DFT results

| formula | symmetry | system | functional | remark | result |
|---|---|---|---|---|---|
| H$_{4}$Li$_{4}$O$_{3}$S | Pm, #6 | - | PBE0 | - | maximum phonon frequency at Γ (simulation cell) 3780 cm^-1 |
| HfS$_{2}$Se$_{4}$TiZr | Cm, #8 | - | rVV10 | - | maximum phonon frequency at Γ (simulation cell) 306.3 cm^-1 |
| iron oxide FeO | Cmc2$_{1}$, #36 | in the unit cell of CoO | MACE-MPA-0 (machine-learned potential) | doubtful | maximum phonon frequency at Γ (simulation cell) 436.0 cm^-1 |
| CuHg2GaTe2S2 | C2 | - | r2SCAN | - | maximum phonon frequency at Γ (simulation cell) 307.6 cm^-1; ΔH$_{mix}$ relative to CuHg$_{2}$GaTe$_{4}$ (I$\bar{4}$2m) and CuHg$_{2}$GaS$_{4}$ (I$\bar{4}$2m) 21.15 meV per atom |
| manganese chromium selenide MnCr$_{2}$Se$_{4}$ | P$\bar{1}$, #2 | -1% (001) biaxial strain | PET-OMat-S (machine-learned potential) | doubtful | maximum phonon frequency at Γ (simulation cell) 264.3 cm^-1; strain energy per atom 1.338 meV per atom; average in-plane stress (tensile positive) -1.050 GPa |
| BeZnAt4 | C2 | - | optPBE-vdW | - | maximum phonon frequency at Γ (simulation cell) 384.3 cm^-1; ΔH$_{mix}$ relative to BeAt$_{2}$ (Ibam) and ZnAt$_{2}$ (Ibam) 7.585 meV per atom |
| ordered CaGeTe$_{0.5}$Se$_{1.5}$ | Pm, #6 | - | PET-MAD-S 1.6 (machine-learned potential) | - | maximum phonon frequency at Γ (simulation cell) 225.5 cm^-1; ΔH$_{mix}$ relative to CaGeTe$_{2}$ (R$\bar{3}$m) and CaGeSe$_{2}$ (R$\bar{3}$m) 13.63 meV per atom |
| ordered YAl$_{0.5}$In$_{0.5}$O$_{3}$ | Cm, #8 | - | MACE-MPA-0 (machine-learned potential) | - | maximum phonon frequency at Γ (simulation cell) 683.7 cm^-1; ΔH$_{mix}$ relative to YInO$_{3}$ (P63cm) and YAlO$_{3}$ (P63cm) -1.048 meV per atom |
| Br$_{3}$ClIn$_{2}$Se | Fmm2, #42 | - | PBEsol | - | maximum phonon frequency at Γ (simulation cell) 217.8 cm^-1; ΔH$_{mix}$ relative to In$_{2}$SeCl$_{4}$ (I4/mmm) and In$_{2}$SeBr$_{4}$ (I4/mmm) 2.404 meV per atom |
| V$_{4}$Rh$_{4}$Zn$_{3}$In intermetallic | I4mm, #107 | - | PET-MAD-S 1.6 (machine-learned potential) | - | maximum phonon frequency at Γ (simulation cell) 325.6 cm^-1 |
| hexagonal La$_{2}$O$_{3}$ | P$\bar{3}$m1, #164 | - | r2SCAN | - | maximum phonon frequency at Γ (simulation cell) 532.3 cm^-1 |
| H$_{2}$I$_{2}$OPb$_{2}$S | Cm, #8 | - | rVV10 | - | maximum phonon frequency at Γ (simulation cell) 3558 cm^-1 |
| GeO | P4/nmm, #129 | - | r²SCAN+rVV10 | - | maximum phonon frequency at Γ (simulation cell) 575.2 cm^-1 |
| IrO$_{4}$P | I4$_{1}$md, #109 | - | MACE-MPA-0 (machine-learned potential) | - | maximum phonon frequency at Γ (simulation cell) 862.3 cm^-1 |
| ordered LiMg$_{0.5}$Cd$_{0.5}$As | P$\bar{4}$m2, #115 | - | r2SCAN | - | maximum phonon frequency at Γ (simulation cell) 372.1 cm^-1 |
| Mg2Cd2HgSeTe4 | Cm | - | HSE06 | - | maximum phonon frequency at Γ (simulation cell) 277.1 cm^-1; ΔH$_{mix}$ relative to Cd$_{4}$HgSeTe$_{4}$ (Imm2) and Mg$_{4}$HgSeTe$_{4}$ (Imm2) 1.373 meV per atom |
| ordered Ga$_{0.625}$Al$_{0.375}$Sb$_{0.5}$As$_{0.5}$ | Amm2, #38 | - | HSE06 | - | maximum phonon frequency at Γ (simulation cell) 350.7 cm^-1; ΔH$_{mix}$ relative to Ga$_{5}$Al$_{3}$Sb$_{8}$ (Amm2) and Ga$_{5}$Al$_{3}$As$_{8}$ (Amm2) 35.27 meV per atom |
| gray antimony (Sb) | - | - | LDA | - | maximum phonon frequency at Γ (simulation cell) 152.7 cm^-1 |
| CaAg2SiS4 | I222 | - | HSE06 | - | maximum phonon frequency at Γ (simulation cell) 517.5 cm^-1 |
| manganese iron silicide Mn$_{2}$FeSi$_{3}$ | Cmmm, #65 | - | SevenNet-0 (machine-learned potential) | - | maximum phonon frequency at Γ (simulation cell) 451.9 cm^-1 |
| GePt$_{3}$Si$_{2}$Ti$_{2}$Zr | Cm, #8 | - | PBEsol | - | maximum phonon frequency at Γ (simulation cell) 350.2 cm^-1; ΔH$_{mix}$ relative to Ti$_{3}$Pt$_{3}$GeSi$_{2}$ (Imm2) and Zr$_{3}$Pt$_{3}$GeSi$_{2}$ (Imm2) 10.87 meV per atom |
| ordered BaAgBiSe$_{2.5}$S$_{0.5}$ | Pm, #6 | - | HSE06 | - | maximum phonon frequency at Γ (simulation cell) 213.5 cm^-1; ΔH$_{mix}$ relative to BaAgBiSe$_{3}$ (P21/m) and BaAgBiS$_{3}$ (P21/m) 2.983 meV per atom |
| vacancy-ordered double perovskite Cl$_{6}$Cs$_{2}$Te | - | - | PBEsol | - | maximum phonon frequency at Γ (simulation cell) 279.4 cm^-1; Poisson's ratio from the Hill-averaged bulk and shear moduli 0.265; longitudinal sound velocity v$_{l}$ (polycrystalline) 2.332 km s⁻¹; polycrystalline shear wave velocity 1.319 km s⁻¹; θ$_{D}$ from the mean sound velocity 138.3 K |
| ordered Mg$_{0.25}$Hg$_{0.75}$Te | P$\bar{4}$3m, #215 | - | WC | - | maximum phonon frequency at Γ (simulation cell) 247.7 cm^-1; ΔH$_{mix}$ relative to HgTe (F$\bar{4}$3m) and MgTe (F$\bar{4}$3m) 14.16 meV per atom |